Relaxed structures from a DFT study of these cases:
- H2 adsorbed on a full inhibitor layer of benzotriazole (bound by benzotriazole → C6H4N3* + ½ H2; 5.0 per nm²) on bare TiN(100)
- the reaction C6H4N3* + H2 → benzotriazole + H* at a full inhibitor layer of benzotriazole (bound by benzotriazole → C6H4N3* + ½ H2; 5.0 per nm²) on bare TiN(100)

They can include metastable forms and reference structures, such as a clean host or a free molecule. Learned potentials proposed many of the starting structures, and made any amorphous part.

A slab (C48H33N104Ti80), relaxed in r2SCAN+rVV10 with the first 80 atoms held:
265
Lattice="13.3585 0 0 0 13.3585 0 0 0 30" pbc="T T F"
N 0 0 6
N 6.679 0 6
Ti 4.676 0.668 6
Ti 11.355 0.668 6
N 2.672 1.336 6
N 9.351 1.336 6
Ti 0.668 2.004 6
Ti 7.347 2.004 6
N 5.343 2.672 6
N 12.023 2.672 6
Ti 3.34 3.34 6
Ti 10.019 3.34 6
N 1.336 4.008 6
N 8.015 4.008 6
Ti 6.011 4.676 6
Ti 12.691 4.676 6
N 4.008 5.343 6
N 10.687 5.343 6
Ti 2.004 6.011 6
Ti 8.683 6.011 6
N 0 6.679 6
N 6.679 6.679 6
Ti 4.676 7.347 6
Ti 11.355 7.347 6
N 2.672 8.015 6
N 9.351 8.015 6
Ti 0.668 8.683 6
Ti 7.347 8.683 6
N 5.343 9.351 6
N 12.023 9.351 6
Ti 3.34 10.019 6
Ti 10.019 10.019 6
N 1.336 10.687 6
N 8.015 10.687 6
Ti 6.011 11.355 6
Ti 12.691 11.355 6
N 4.008 12.023 6
N 10.687 12.023 6
Ti 2.004 12.691 6
Ti 8.683 12.691 6
Ti 0 0 8.112
Ti 6.679 0 8.112
N 4.676 0.668 8.112
N 11.355 0.668 8.112
Ti 2.672 1.336 8.112
Ti 9.351 1.336 8.112
N 0.668 2.004 8.112
N 7.347 2.004 8.112
Ti 5.343 2.672 8.112
Ti 12.023 2.672 8.112
N 3.34 3.34 8.112
N 10.019 3.34 8.112
Ti 1.336 4.008 8.112
Ti 8.015 4.008 8.112
N 6.011 4.676 8.112
N 12.691 4.676 8.112
Ti 4.008 5.343 8.112
Ti 10.687 5.343 8.112
N 2.004 6.011 8.112
N 8.683 6.011 8.112
Ti 0 6.679 8.112
Ti 6.679 6.679 8.112
N 4.676 7.347 8.112
N 11.355 7.347 8.112
Ti 2.672 8.015 8.112
Ti 9.351 8.015 8.112
N 0.668 8.683 8.112
N 7.347 8.683 8.112
Ti 5.343 9.351 8.112
Ti 12.023 9.351 8.112
N 3.34 10.019 8.112
N 10.019 10.019 8.112
Ti 1.336 10.687 8.112
Ti 8.015 10.687 8.112
N 6.011 11.355 8.112
N 12.691 11.355 8.112
Ti 4.008 12.023 8.112
Ti 10.687 12.023 8.112
N 2.004 12.691 8.112
N 8.683 12.691 8.112
N 6.677 0.007 10.235
Ti 4.648 0.651 10.222
Ti 11.339 0.676 10.246
N 2.674 1.328 10.228
Ti 0.689 2.002 10.23
Ti 7.361 1.998 10.201
N 5.335 2.676 10.24
Ti 3.314 3.335 10.24
Ti 10.04 3.335 10.242
N 8.015 4.016 10.238
Ti 5.99 4.713 10.227
Ti 12.7 4.664 10.233
Ti 8.679 6.028 10.227
Ti 11.36 7.346 10.228
Ti 4.666 7.359 10.247
N 9.345 8.018 10.238
Ti 0.655 8.67 10.248
Ti 7.336 8.67 10.233
Ti 3.338 10.021 10.238
Ti 10.022 10.021 10.221
N 8.015 10.687 10.25
Ti 12.681 11.331 10.238
Ti 6.016 11.364 10.218
Ti 2.027 12.684 10.24
Ti 8.7 12.702 10.216
N 9.357 1.347 10.263
N 12.029 2.664 10.266
N 1.338 4.004 10.267
N 3.998 5.349 10.264
N 10.684 5.341 10.251
Ti 2.006 6.008 10.264
N 0.004 6.668 10.268
N 6.673 6.685 10.279
N 2.661 8.015 10.28
N 12.021 9.346 10.27
N 5.346 9.356 10.251
N 1.33 10.682 10.252
N 4.013 12.016 10.274
N 10.694 12.027 10.256
N 13.357 13.35 10.252
N 0.686 1.94 12.247
N 7.317 2.073 12.207
Ti 5.324 2.68 12.224
Ti 8.022 4.014 12.227
N 12.698 4.651 12.218
N 11.35 7.345 12.212
N 3.351 10.029 12.219
N 10.015 10.037 12.2
N 8.677 12.727 12.202
Ti 13.35 13.356 12.244
Ti 6.686 0.012 12.32
N 4.692 0.66 12.349
N 6.018 4.639 12.275
N 4.659 7.403 12.296
Ti 9.316 8.013 12.332
N 0.612 8.646 12.306
N 6.074 11.389 12.257
N 11.356 0.667 12.412
Ti 2.691 1.277 12.449
Ti 9.355 1.342 12.398
Ti 12.021 2.694 12.39
N 3.348 3.335 12.387
N 10.016 3.345 12.405
Ti 1.372 3.958 12.405
Ti 3.997 5.38 12.383
Ti 10.664 5.359 12.362
N 1.997 6.008 12.442
N 8.673 6.01 12.395
Ti 0.001 6.618 12.424
Ti 6.683 6.651 12.445
Ti 2.636 8.048 12.407
N 7.345 8.689 12.387
Ti 5.364 9.339 12.368
Ti 11.998 9.307 12.425
Ti 1.313 10.71 12.36
Ti 8.028 10.708 12.363
N 12.679 11.344 12.409
Ti 4.045 11.999 12.444
Ti 10.698 12.017 12.394
N 2.007 12.664 12.378
H 2.663 1.196 14.181
N 7.276 0.574 14.277
N 9.931 8.412 14.269
N 1.677 10.148 14.332
N 8.484 1.174 14.417
N 12.835 3.032 14.417
N 0.771 3.434 14.411
N 4.675 5.809 14.368
N 11.342 5.75 14.351
N 12.636 6.152 14.432
N 5.115 10.035 14.356
N 8.725 11.203 14.356
N 9.972 11.756 14.393
N 5.983 6.156 14.505
N 2.276 8.931 14.457
N 11.175 8.892 14.513
N 4.566 11.279 14.481
N 6.408 0.904 15.191
N 9.137 8.39 15.292
H 0.828 12.695 15.347
C 8.373 1.932 15.545
N 10.756 5.619 15.507
N 4.013 5.774 15.485
N 5.554 9.528 15.468
N 8.062 11.35 15.462
N 12.416 2.674 15.601
H 3.369 3.561 15.646
C 1.649 10.695 15.564
C 10.099 12.282 15.636
C 1.226 3.247 15.675
N 2.606 8.666 15.687
H 12.056 13.216 15.746
C 12.91 6.216 15.761
C 4.694 11.581 15.802
H 10.291 2.903 15.867
C 6.175 6.267 15.851
C 11.172 9.147 15.855
C 7.058 1.741 16.037
H 1.687 6.582 15.962
C 1.179 11.927 16.027
H 3.855 0.201 16.093
C 9.278 2.757 16.217
C 2.504 3.316 16.24
H 8.301 6.501 16.19
C 9.873 8.844 16.333
C 8.882 12.023 16.311
C 11.131 12.987 16.256
C 0.117 2.817 16.44
C 11.703 5.913 16.437
C 2.209 9.733 16.433
H 13.163 9.761 16.428
C 5.312 10.464 16.417
C 4.914 6.054 16.46
C 0.739 6.439 16.462
C 7.32 6.432 16.634
C 4.334 12.705 16.554
C 12.155 9.572 16.749
C 6.616 2.343 17.22
C 8.826 3.343 17.379
C 1.219 12.128 17.388
C 10.905 0.044 17.55
H 5.614 2.168 17.587
C 2.603 3.055 17.589
C 8.659 12.473 17.617
C 9.505 9.028 17.67
C 0.224 2.605 17.821
C 11.628 5.939 17.835
C 4.742 6.1 17.847
C 0.65 6.433 17.838
C 2.247 9.955 17.814
C 5.591 10.436 17.788
H 0.873 13.072 17.794
C 7.523 3.137 17.883
H 9.499 3.989 17.927
C 4.626 12.668 17.9
C 7.139 6.464 18.001
H 8.488 8.84 17.986
H 11.685 0.589 18.066
H 3.576 3.113 18.065
C 11.792 9.727 18.07
H 7.713 12.289 18.108
H 6.051 9.565 18.237
C 9.689 13.157 18.222
H 10.69 5.765 18.347
H 3.766 5.939 18.288
C 1.732 11.15 18.269
H 12.712 2.367 18.418
C 1.476 2.736 18.38
H 1.548 6.603 18.421
H 4.354 0.159 18.519
C 12.791 6.211 18.518
H 2.675 9.22 18.484
C 10.481 9.478 18.528
C 5.244 11.554 18.514
C 5.87 6.325 18.606
H 8.009 6.573 18.64
H 7.231 3.631 18.801
H 12.543 10.056 18.777
H 9.564 0.173 19.231
H 1.75 11.367 19.331
H 1.607 2.582 19.444
H 12.781 6.243 19.601
H 10.246 9.649 19.572
H 5.436 11.584 19.581
H 5.794 6.36 19.687
